bare NiAl(110) versus methylated amorphous SiO2 (a model of SiOCH), with 2.8 Si-CH3 and 1.4 OH per nm², initial uptake of bis(ethylcyclopentadienyl)ruthenium with no inhibitor, p$_{precursor}$ = 10 Pa by transition-state theory on r2SCAN+rVV10 (no better than guessing on published processes) (remark: this method missed its lab check on sticking probabilities; first steps on ideal surfaces, not a film's selectivity; one patch of a glass that a learned potential made; the limits are for a further step that takes 1 s or no time; the slab may have a lower form; this approach missed its lab check on selectivity; uptake on NiAl(110) may be too high; uptake on SiOCH may be too high) -> lower-bound log₁₀ uptake-rate ratio, NiAl(110)/SiOCH, at 150 °C 17.2, upper limit of log10 of the uptake rate on NiAl(110) over that on SiOCH at 150 °C 21.2